{"formula": "niobium nitride Nb₅N₆", "sg": "P6₃/mcm", "case": "-3% biaxial strain parallel to (0001)", "xc": "MACE-MPA-0 (machine-learned potential)", "energy relative to the unstrained cell [meV/atom]": 38.33, "mean in-plane stress, positive in tension [GPa]": -18.92}
{"formula": "B2 NiMn", "sg": "Pm-3m", "xc": "GGA-PBE", "density of states within about 0.2 eV of the Fermi level [states/eV per atom]": 0.744, "mean Fermi velocity [10⁵ m/s]": 3.611, "spin polarisation near the Fermi level [%]": -58.36, "largest spin moment on one atom [μB]": 3.463}
{"formula": "Bi₂Te₂S", "case": "two-dimensional crystal, +4% equibiaxial in-plane strain", "xc": "PBE0@PBE", "electron affinity [eV]": 4.76}
{"formula": "Sb₂Se₂Te", "case": "two-dimensional crystal, -1.6% equibiaxial in-plane strain", "xc": "HSE06@PBE", "computed band gap [eV]": 1.08}
{"formula": "K3GaSe3", "sg": "P21/c", "xc": "GGA-PBE", "mean electron effective mass [electron masses]": 0.29}
{"formula": "ordered Mg₀.₃₇₅Cd₀.₆₂₅", "sg": "P3m1", "case": "under uniaxial strain of +1.5% in the [11̄00] direction", "xc": "GGA-PBE", "density of states within about 0.2 eV of the Fermi level [states/eV per atom]": 0.348}
{"formula": "Hg2SeS", "sg": "P-4m2", "case": "-1.2% biaxial strain in the (100) plane", "xc": "DFT-LDA", "lowest optical phonon at the zone centre (negative if imaginary) [cm⁻¹]": 18.21}
{"formula": "YB₆ (yttrium hexaboride)", "sg": "Pm3̄m", "case": "+2.25% biaxial (111) strain at constant perpendicular cell length", "xc": "r²SCAN", "mean distance to the nearest neighbour [Å]": 1.849, "shortest distance from Y to its first shell of neighbours [Å]": 3.002, "longest distance from Y to its first shell of neighbours [Å]": 3.071}
{"formula": "Ir-Pt-Cu-Al compound IrPtCuAl₃", "sg": "P4mm", "xc": "GGA-PBE", "volume [Å³ per atom]": 14.0}
{"formula": "rorisite (CaFCl)", "sg": "P4/nmm", "xc": "GGA-PBE", "remark": "without LO-TO splitting", "highest zone-center phonon frequency [cm⁻¹]": 328}
{"formula": "gallium aluminum oxide GaAlO₃", "sg": "R3", "xc": "GGA-PBEsol", "mean electron effective mass [electron masses]": 0.33}
{"formula": "tantalum titanium carbide Ta₃Ti₂C₅", "sg": "C2/m", "case": "under uniaxial strain of -0.75% in the [010] direction", "xc": "MACE-MPA-0 (machine-learned potential)", "energy relative to the unstrained cell [meV/atom]": 1.254, "uniaxial stress, positive in tension [GPa]": -5.020}
{"formula": "Co-Ag compound CoAg", "sg": "P6₃/mmc", "case": "AFM stacking of FM (112̄0) layers", "xc": "GGA-PBE", "density [g/cm³]": 9.519, "mean distance to the nearest neighbour [Å]": 2.658}
{"formula": "WC-type VN", "sg": "P-6m2", "xc": "optB88-vdW", "mean Fermi velocity [10⁵ m/s]": 2.470}
{"formula": "vanadium tantalum oxide VTaO₄", "sg": "I4₁md", "case": "+2% biaxial strain parallel to (001)", "xc": "DFT-LDA", "net magnetic moment [μB per atom]": 0.33}
{"formula": "PtS₂ (platinum(IV) sulfide)", "sg": "P3̄m1", "xc": "optB88-vdW", "computed smallest direct gap [eV]": 0.755}